First-principles data

* ramsdellite TiO2 (Pnma), at 10 GPa: r2SCAN calculated minimum direct band gap 3.129 eV; vs experiment: TiO2 (anatase, I41/amd) at ambient pressure: smallest direct gap 3.5 eV
* NbWCuAl3 (R3m): HSE06 electronic density of states near the Fermi level (within about 0.2 eV) 0.238 states/eV per atom
* BaCa4Cd (P4/mmm): HSE06 bulk modulus B 17 GPa
* Mg6TeS4Se (Cm): HSE06 calculated bandgap 3.9 eV